Simulation summary

monoclinic Ga₂InN₃(010) surface (space group Cm, monoclinic), 15.0 Å film; PBE+D3(BJ) (remark: doubtful: it includes the strain energy of another functional's geometry); surface energy: 1.8 J/m2
CsCl-type MnV(110) surface, 8.0 Å film; revPBE (remark: doubtful: it includes the strain energy of another functional's geometry); surface energy: 3.0 J/m2
fcc Ni(111) surface, 4.1 Å film; WC (remark: doubtful: it includes the strain energy of another functional's geometry); surface energy: 2.2 J/m2; vs lab value: Ni (Fm-3m): mean surface energy = 1.73 J/m²
NiAs-type ScTe(10-10) surface, 7.0 Å film; GGA-PBEsol; surface energy: 0.7 J/m2
galena (PbS) (space group Fm-3m), (001) surface, 14.8 Å film; MACE-MPA-0 (machine-learned potential); surface energy: 0.2 J/m2
tetragonal LaP₂Ru₂(101) surface (space group I4/mmm, tetragonal), 3.8 Å film; PBE+rVV10L (remark: doubtful: it includes the strain energy of another functional's geometry); surface energy: 1.8 J/m2
rhombohedral Al₂CTe(11-20) surface (space group R3m, rhombohedral), 7.3 Å film; GGA-PBE (remark: doubtful: it includes the strain energy of another functional's geometry); surface energy: 0.4 J/m2
hexagonal LiNbO₂(11-20) surface (space group P6₃/mmc, hexagonal), 4.3 Å film; GGA-PBE (remark: doubtful: it includes the strain energy of another functional's geometry); surface energy: 2.3 J/m2
monoclinic CdLa₂O₆Sn(001) surface (space group P2₁/c, monoclinic), 12.0 Å film; GGA-PBEsol; surface energy: 0.9 J/m2
monoclinic Br₂ClCsGe(010) surface (space group Cm, monoclinic), 8.0 Å film; PET-MAD-S 1.6+D3(BJ) (machine-learned potential); surface energy: 0.2 J/m2
monoclinic Co₄Fe₂Ni(100) surface (space group C2/m, monoclinic), 5.0 Å film; PET-OMat-S (machine-learned potential); surface energy: 2.6 J/m2
GeSiCSn (space group P3m1), (11-20) surface, 7.5 Å film; LDA (remark: doubtful: it includes the strain energy of another functional's geometry); surface energy: 1.0 J/m2
WC-type NNb(11-20) surface (space group P-6m2, hexagonal), 8.9 Å film; r²SCAN (remark: doubtful: it includes the strain energy of another functional's geometry); surface energy: 3.2 J/m2
Cs2ClBr (space group R-3m), (10-10) surface, 7.4 Å film; r²SCAN+SOC (remark: doubtful: it includes the strain energy of another functional's geometry); surface energy: 0.2 J/m2
hexagonal Ti₃Zr(0001) surface (space group P6₃/mmc, hexagonal), 4.7 Å film; GGA-PBE (remark: doubtful: it includes the strain energy of another functional's geometry); surface energy: 1.6 J/m2
rhombohedral AlN₄ScY₂(11-20) surface (space group R3m, rhombohedral), 6.6 Å film; GGA-PBE; surface energy: 1.7 J/m2
tetragonal Ni₂Sc₂Sn(100) surface (space group P4/mbm, tetragonal), 3.5 Å film; r²SCAN (remark: doubtful: it includes the strain energy of another functional's geometry); surface energy: 1.6 J/m2
rock-salt HRb(110) surface, 10.5 Å film; PBE+D3(BJ) (remark: doubtful: it includes the strain energy of another functional's geometry); surface energy: 0.4 J/m2
tetragonal CaP₂Pd₂(100) surface (space group I4/mmm, tetragonal), 6.2 Å film; PET-OMat-S (machine-learned potential); surface energy: 0.8 J/m2
L10 FeNi(110) surface (space group P4/mmm, tetragonal), 7.0 Å film; GGA-PBEsol; surface energy: 2.8 J/m2
rhombohedral Se₂SnSr(11-20) surface (space group R-3m, rhombohedral), 8.8 Å film; PET-MAD-S 1.6 (machine-learned potential); surface energy: 0.4 J/m2
orthorhombic Al₂As₃Ga(010) surface (space group Imm2, orthorhombic), 18.3 Å film; MACE-MPA-0 (machine-learned potential); surface energy: 0.7 J/m2
monoclinic AlGaInN₃(010) surface (space group Cm, monoclinic), 4.9 Å film; GGA-PBEsol; surface energy: 1.9 J/m2
GeSiO4 (space group P21/c), (001) surface, 9.4 Å film; GGA-PBEsol (remark: doubtful: it includes the strain energy of another functional's geometry); surface energy: 1.8 J/m2